Simulation summary

* RuCo₂Ni (112̄0) surface in No. 160, 7.6 Å film: GGA-PBEsol surface energy 2.77 J/m2
* Au₃Sb₂ (112̄0) surface in No. 166, 5.9 Å film: GGA-PBEsol surface energy 0.77 J/m2
* CoSn4 in P4/nbm, (101) surface, 8.3 Å film: PET-OMat-S (machine-learned potential) surface energy 0.54 J/m2
* MgPd5Zn2 in I4/mmm, (100) surface, 6.1 Å film: r2SCAN+D3(BJ)+SOC (remark: doubtful: it includes the strain energy of another functional's geometry) surface energy 1.91 J/m2
* HfTaAu (100) surface in No. 129, 8.6 Å film: optB88-vdW (remark: doubtful: it includes the strain energy of another functional's geometry) surface energy 2.28 J/m2
* NiAu₂Zn (110) surface in No. 99, 4.0 Å film: GGA-PBEsol surface energy 1.34 J/m2
* AgSnSb (110) surface in No. 216, 4.8 Å film: HISS (remark: doubtful: it includes the strain energy of another functional's geometry) surface energy 0.43 J/m2
* Hf₂MoRu (110) surface in No. 123, 6.8 Å film: PET-OMat-S (machine-learned potential) surface energy 2.11 J/m2